DFT results

We ran DFT (r2SCAN) on tetragonal FeBaO2 [P4/mmm] and found that its density is 5.99 g/cm^3, its energy above the lowest-energy combination of other phases is 92 meV atom⁻¹, its cohesive energy of the solid is 5.23 eV/atom and its total DOS at the Fermi energy is 0.02 per eV per atom.
When cubic AlSb [F-43m] is calculated with hybrid DFT (HSE06), the calculated minimum direct band gap is 2.31 eV and the calculated band gap including spin-orbit coupling is 1.54 eV. Experiment gives AlSb (F-43m) a smallest direct gap of 2.22 eV (300 K, optical) and a band gap of 1.65 eV (zincblende).
When VP2O7 [C2] is calculated with r2SCAN+U, the density is 3.35 g/cm^3 and the energy above the lowest-energy combination of other phases is 16 meV atom⁻¹.
We ran hybrid DFT (HSE06) on monoclinic BiRbP2S6 [P21] and found that its calculated band gap E_g is 3.17 eV.